[RPBE//rev-vdW-DF2] cyclo[CH(SiH2)CHCHCHCH] ring adsorbed on the Si-terminated TiSi2(111) surface (C54 structure) (remark: the same calculation in rev-vdW-DF2 missed its lab check): formation energy (against SiH4(g), CH4(g) and H2(g)) = 6.85 eV
[DD-PBE0] one N atom replacing one O atom in a-InGaZnO4 at a reduced density of 4.75 g/cm³, O site originally coordinated by Ga (1.82 Å) and two In (2.06, 2.11 Å), E_F at the CBM, referenced to ½N2 and ½O2 (remark: a learned potential made the glass; not checked against measurements, and a related check on crystals missed; a single hole may be bound too weakly; one site in one model): formation energy (charge 0) = 4.80 eV
[r2SCAN+rVV10//rev-vdW-DF2] surface-bound SiHOCH3 on silicon-terminated NbSi2(10-12) (remark: the same calculation in rev-vdW-DF2 missed its lab check; the surface itself rearranges): formation energy (against CH4(g), H2O(g), SiH4(g) and H2(g)) = -0.52 eV
[rev-vdW-DF2] atomic O on Br-precovered Mo(110) (6.2 Br/nm²), surface cell area 1.12 nm² (remark: this method missed its lab check on clean surfaces): formation energy (against H2O(g) and H2(g)) = -1.57 eV, change in adsorption energy from the clean surface (positive if weaker) = 0.25 eV
[HSE06 (relaxed in HSE06)] an interstitial N2 molecule in amorphous In-Ga-Zn oxide (In:Ga:Zn = 1:4:1), at a site beside a void where it rests at charge 0 as an N2 molecule, with N bonded to no metal, and N bonded to no metal, Fermi level at the conduction band minimum, against N2 gas (remark: a learned potential made the glass; not checked against measurements; without dispersion; one site in one model): formation energy (charge 0) = 0.72 eV
[optB88-vdW//rev-vdW-DF2] CHCHCHCHC/MoSi2(10-11) (hexagonal phase, Si termination) (remark: the same calculation in rev-vdW-DF2 missed its lab check): formation energy (against CH4(g) and H2(g)) = 4.93 eV
[rev-vdW-DF2] CH3C(CH)O on Ru(0001) (remark: this method missed its lab check): formation energy (against CH4(g), H2O(g) and H2(g)) = 2.05 eV
[RPBE//rev-vdW-DF2] surface-bound SiI3 on IrSi (011) in the b < a < c axis setting, Si-terminated (remark: the same calculation in rev-vdW-DF2 missed its lab check; some starts fell apart, so it may be short-lived): formation energy (against HI(g), SiH4(g) and H2(g)) = -2.59 eV
[RPBE//rev-vdW-DF2] CH2CHC adsorbed on Al-terminated γ-TiAl(110) (remark: the same calculation in rev-vdW-DF2 missed its lab check): formation energy (against CH4(g) and H2(g)) = 4.00 eV
[RPBE//rev-vdW-DF2] CH2 adsorbed on the Al/Co termination of CoAl(110) (remark: the same calculation in rev-vdW-DF2 missed its lab check): formation energy (against CH4(g) and H2(g)) = 1.26 eV
[r2SCAN+rVV10//rev-vdW-DF2] COH adsorbed on Ni(111) (remark: the same calculation in rev-vdW-DF2 missed its lab check): formation energy (against CH4(g), H2O(g) and H2(g)) = 1.52 eV
[DFT-r2SCAN] an O vacancy near the interface of amorphous Al2O3 on amorphous In3GaZn2O8, 1.4 Å into the amorphous Al2O3 from interface 2, at a site bonded to 3 Al, Fermi level at the VBM of amorphous In3GaZn2O8, against O2 molecules (remark: one site in one model; a nearby site is lower; a lower state of another sort isn't counted; includes a wider rearrangement of the stack; a lower structure may be missing; not checked against measurements): formation energy (charge +2) = 2.29 eV
[DD-PBE0] O_i defect in amorphous In-Ga-Zn oxide, cation ratio In:Ga:Zn = 2:3:1, site that forms a peroxide in charge state 0, with O–Ga bond lengths of 1.93 and 1.96 Å for one O and 2.00 and 2.07 Å for the other, E_F at the CBM, referenced to ½O2 (remark: a learned potential made the glass; not checked against measurements, and a related check on crystals missed; a single hole may be bound too weakly; one site in one model; includes a lasting rearrangement of the glass): formation energy (charge -1) = 0.29 eV
[HSE06 (relaxed in HSE06)] amorphous gallium zinc oxide (5:1 Ga:Zn) with one O replaced by Cl, for E_F at the conduction band minimum and ½Cl2 and ½O2 reservoirs, at the oxygen site formerly bound to gallium at 1.87, 1.93 and 1.95 Å (remark: a learned potential made the glass; not checked against measurements; one site in one model; includes a lasting rearrangement of the glass): formation energy (charge +1) = 3.31 eV, formation energy (charge -1) = 3.29 eV
[DFT-r2SCAN] an O vacancy near the interface of amorphous HfO2 on amorphous In3GaZn2O8, 0.7 Å into the amorphous In3GaZn2O8 from interface 2, at a site bonded to 1 Hf + 3 In, Fermi level at the VBM of amorphous In3GaZn2O8, against O2 molecules (remark: one site in one model; not converged with the cell's size; a lower structure may be missing; not checked against measurements): formation energy (charge +2) = 0.58 eV
[r2SCAN+rVV10//rev-vdW-DF2] Al(acac)I adsorbed on Al/Ir-terminated IrAl(110), acac: acetylacetonate (remark: the same calculation in rev-vdW-DF2 missed its lab check): formation energy (against Al(s), CH4(g), H2O(g), HI(g) and H2(g)) = 0.29 eV